HSE06 on r2SCAN geometries run on amorphous In-Ga-Zn oxide (In:Ga:Zn = 4:1:1), O atom (bonded to 2 In and 1 Ga; 2.30 Å from the defect) at interstitial H (charge +1; as a hydroxyl; nearest metals Ga at 2.3 Å, Ga at 2.6 Å, In at 2.7 Å, Zn at 3.2 Å and In at 3.2 Å) (remark: such values missed their lab check; a learned potential made the glass) finished: quadrupole coupling C_Q of ¹⁷O = 5.19 MHz
r2SCAN run on indium zinc oxide (amorphous, 1 In per 5 Zn), Zn atom (bonded to 5 O; 3.74 Å from the defect) at interstitial H (charge -1; as H on metal; nearest metals Zn at 1.7 Å, In at 1.9 Å, Zn at 2.7 Å, Zn at 2.8 Å and Zn at 3.0 Å) (remark: not checked against measurements; a learned potential made the glass; usually not the lowest form at this charge; includes a lasting rearrangement of the glass; without the cell's charged background, about 0.2 eV higher per unit of positive charge; with the core hole its sign may differ) finished: initial-state Zn 1s binding-energy shift (relative to its element's mean in the defect-free film) = -0.01 eV, initial-state Zn 1s binding-energy shift (relative to the same atom without the defect) = -0.14 eV